TaN in P-6m2, B migration by the interstitial mechanism, at rest B takes a site of N and pushes that atom out, at the highest saddle for diffusion within the (001) plane, B next to 2 N; r²SCAN; nearest B–N separation: 1.51 Å; distance between the B atom and the closest N site of the perfect lattice: 1.37 Å; B hop length: 1.09 Å
aluminium nitride in P6_3mc, ordered B-for-Al substitution (1 per 8 Al sites), wurtzite structure, neutral Al7BN8 cell of symmetry P3m1, in tension along [0001], other stresses relaxed; r²SCAN; minimum B–N distance at maximum stress among atoms that are neighbors in the unstrained crystal: 1.65 Å; maximum B–N bond length at peak stress (bonds as defined in the unstrained crystal): 1.97 Å; minimum Al–N distance at maximum stress among atoms that are neighbors in the unstrained crystal: 1.86 Å; maximum Al–N bond length at peak stress (bonds as defined in the unstrained crystal): 2.05 Å
gaseous [B(NHMe)3]2; PBE0-D3(BJ); minimum B-N distance from the central atom to a ligand: 1.427 Å; maximum B-N distance between the central atom and its ligands: 1.437 Å; IAO net atomic charge on the central boron atom: 0.40 e; central-atom B charge from Bader charge analysis: 2.25 e; separation of the two central atoms: 3.678 Å
cubic boron nitride in F-43m, in tension along [110], other stresses relaxed; r²SCAN (remark: past the first instability in r2SCAN); minimum B–N distance at maximum stress among atoms that are neighbors in the unstrained crystal: 1.51 Å; maximum B–N bond length at peak stress (bonds as defined in the unstrained crystal): 1.82 Å